First-principles data

1. 4H-SiC, yttrium-on-carbon substitution, 4H phase, k site of the C sublattice, net charge +3, off-center relaxation of Y to a vacancy–interstitial-type geometry, N_def = 1 x 10^20 cm^-3, no phonon scattering by free electrons or holes, RTA solution at T = 300 K: PBEsol (partly with r²SCAN force constants) + T-matrix and Boltzmann transport (remark: the same calculation in r2SCAN missed its lab check on dopants that give free carriers; the defect's scattering is probably a little low; from a small supercell, whose images affect the defect strongly; sensitive to a small gap between the defect's levels) phonon frequency (below which 50% of the heat is carried) 2.0 THz, phonon mean free path (below which 50% of the heat is carried) 2000 nm